DFT results

crystal	space group	functional	remark	formation enthalpy [eV per atom]	measured
SbVSe2Te2	P2/m	DFT-PBEsol	-	-0.29	-
Co6Ir	No. 164	DFT-PBE	doubtful: it includes the strain energy of another functional's geometry	0.07	-
In2GaAlO6	Cm	SevenNet-0 (machine-learned potential)	-	-1.91	-
cubic perovskite PbZrO3	-	DFT (r2SCAN)	doubtful: it includes the strain energy of another functional's geometry	-2.71	-
AlBN2	No. 160	PET-OMAD-S (machine-learned potential)	-	-1.06	-
6H-ZnS	No. 186	DFT-PBE	-	-0.82	ZnS (F-43m): formation enthalpy -205.98 kJ/mol (298 K, more stable of two crystalline forms)
Pt2NiAg2Cu7	No. 25	DFT (r2SCAN)	doubtful: it includes the strain energy of another functional's geometry	0.00	-
Sr2HfNbO6	P4/mmm	DFT (r2SCAN)	-	-3.33	-